| Formula | Space group | Case | Theory | Remark | Electron effective mass m* [m0] | measured |
|---|---|---|---|---|---|---|
| CsO2Cl | Cmcm, no. 63 | biaxially strained by -1.5% in the (100) plane | PBEsol | - | 0.79 | - |
| InBiSb2O8 | I-4, no. 82 | - | PBEsol | - | 1.24 | - |
| chalcopyrite MgSiN2 | I-42d | -1.2% biaxial strain in the (001) plane | PBEsol | - | 0.41 | - |
| SrSbS4 | P-1, no. 2 | biaxially strained by +1.5% in the (001) plane | LDA | - | 0.51 | - |
| Si2HCl5 | P21/c, no. 14 | - | vdW-DF2 | - | 4.47 | - |
| α-Si3N4 | - | shear strain of +3.6% between the [0001] and [11-20] directions | r2SCAN | - | 0.67 | Si3N4 (amorphous): electron mass = 0.5 m_e (film, approximate value) |
| HfCl4 | P2/c, no. 13 | +2% (001) biaxial strain, out-of-plane dimension fixed | rev-vdW-DF2 | - | 2.72 | - |
| C17H15PO4 | P1 | - | r2SCAN+D3(BJ) | doubtful | 3.34 | - |
| Zn2PN3 | Cmc21 | +2.4% uniaxial strain along [100], other dimensions held | r2SCAN | - | 0.32 | - |
| CsK2Cu3C6 | C2/m | - | PBEsol | - | 0.48 | - |
| Al2Se3S2 | Cm | +2% uniaxial strain along [010] | optB88-vdW | - | 0.62 | - |
| Sr2Ta2O7 | Cmc21, no. 36 | +1.5% [010] uniaxial strain | r2SCAN | - | 0.73 | - |
| YZrNO2 | I212121, no. 24 | at 4 GPa | HSE06 | - | 0.55 | - |
| Sn4Mg4Te3Se5 | Cmm2, no. 35 | - | r2SCAN+rVV10 | - | 0.31 | - |
| h-BN | P63/mmc | -3% biaxial strain in the (0001) plane | LDA | - | 0.48 | - |
| La2NOCl | P3m1, no. 156 | - | r2SCAN | - | 0.71 | - |
| CsRbAs2O5 | P1, no. 1 | - | MS-PBEl | - | 1.25 | - |
| B2S3 | P3121, no. 152 | - | r2SCAN+rVV10 | - | 1.61 | - |
| Rb3AlF6 | I4/mmm, no. 139 | - | PBEsol | - | 0.51 | - |
| BaMg2P2O8 | P-3, no. 147 | - | TASK | - | 0.56 | - |
| Li2Ga2SiS6 | Cc, no. 9 | - | LMBJ | - | 0.60 | - |
| InGaMgS4 | R3m, no. 160 | - | SCAN+rVV10 | - | 0.22 | - |
| Sr2Ca2AsBiO | I4mm, no. 107 | biaxially strained by -1.5% in the (110) plane | r2SCAN | - | 0.23 | - |
| SrCaS2O8 | R-3 | +1.6% uniaxial strain along [0001] | WC | - | 0.50 | - |
| Bi3SbS3 | P21/m | +1% biaxial strain in the (100) plane | PBEsol | - | 0.10 | - |
| Sn2HfO4 | P42/mbc | - | r2SCAN+D3(BJ)-ATM | - | 0.46 | - |
| CsBr | Pm-3m, no. 221 | lattice parameters set to TlBr values | r2SCAN | - | 0.46 | - |
| C4Cl4S3 | P-1 | at 1.5 GPa | GLLB-SC | - | 1.86 | - |
| RbTlSc2S4 | P-6m2, no. 187 | - | r2SCAN | - | 0.83 | - |
| La2TaNbO8 | P-1, no. 2 | - | PBEsol | - | 2.42 | - |
| Ga2Se2Te | I41md, no. 109 | biaxially strained by -1% in the (100) plane | MS-PBEl | doubtful | 0.44 | - |
| InGa2Al3As6 | P3m1, no. 156 | -1.6% [11-20] uniaxial strain | r2SCAN+D3(BJ) | - | 0.16 | - |